DFT results

DFT (PBEsol) predicts that BaSrAuP (space group F-43m) has a K0 of 47 GPa.

PET-OMAD-S (machine-learned potential) gives BeCdSn2Sb4 (space group I-4) a K0 of 44 GPa.